First-principles data

compound  space group  case  method  remark  lowest empty surface level below the bottom of the conduction band [eV]  mean of the two principal surface stresses (tension positive) [N/m]
Sn2MoO6  P42/mnm  (101) surface, ending in O over Sn, O, O and Mo  r2SCAN+U  -  0.36  0.7
Ba3SnP3  P21/c  (001) surface, ending in Ba over Ba and Sn  r2SCAN+rVV10  -  0.96  0.4
C2/c clinoferrosilite (FeSiO₃)  -  (010) face, FeO₂ termination above Fe  r2SCAN+U  -  0.59  1.7
rhombohedral Ba₄Ir₃TaO₁₂(101̄4)  R3̄m  a half-occupied layer of Ba₂O₂ termination above Ir  r²SCAN  -  0.10  0.7
monoclinic Zn₂(BO₃)(OH)  P2₁  (101̄) face, OH termination above Zn  r²SCAN  -  0.25  2.4
luzonite Ga₀.₇₅Al₀.₂₅As(100)  P4̄3m  a half-occupied layer of Ga termination above 2 As  r²SCAN  -  0.22  0.0
BiMnO(AsO4)  P-1  (001) surface, ending in O over As  r2SCAN+U  -  0.18  2.0
orthorhombic BiCrO₃(001)  Pnma  2 O termination above O  r2SCAN+U  -  0.91  0.8
cubic Ba₂YTaO₆(111)  Fm3̄m  a half-occupied layer of Y termination above BaO₃  r²SCAN  -  1.99  0.3
orthorhombic MgV₂O₅(001)  Cmcm  O termination above V  r2SCAN+U  -  0.27  2.1
olivine Mn₂GeS₄(110)  -  a half-occupied layer of Mn termination above 2 S, GeS₂, Mn, a half-occupied layer of Mn and Mn  r²SCAN  -  0.46  -0.4
orthorhombic Sr₄(CN₂)N₂(100)  Pnma  Sr termination above N, N and Sr  r²SCAN  The ionisation energy lies outside the usual range, so it may be wrong  1.11  0.4
Ba3CoSb2O9  P63/mmc  (10-10) surface, ending in half a plane of Ba2Co2 over O  r2SCAN+U  -  0.26  -0.2
orthorhombic Li₂CuO₂(103)  Immm  Li termination above O  r²SCAN  -  0.72  2.0
Cu2V2O7  P-1  (010) surface, ending in O over O and Cu2O  r²SCAN  -  0.19  1.0
tysonite LaF₃(101̄0)  P3̄c1  F termination above LaF, F and F  r²SCAN  -  0.36  1.1